Task: estimate the r2SCAN result for CdZnSe2 [P-4m2].
Answer: incompressibility 58 GPa

Task: estimate the PET-MAD-S 1.6 (machine-learned potential) result for GaScAs2 [R-3m].
Answer: incompressibility 89 GPa